crystal; symmetry; case; theory; ²⁷Al quadrupolar coupling constant [MHz]; Voronoi atomic spin population ρ [electrons]
wurtzite AlN; P63mc; O on N's site next to Zr on Al's site, charge -1, spin 1/2, about Cs symmetry, nucleus: Al with 3 N at 1.93 to 1.96 Å, 2.7 Å from the atom with the most spin; DD-PBE0 on HSE06 geometries; -10.7; 0.091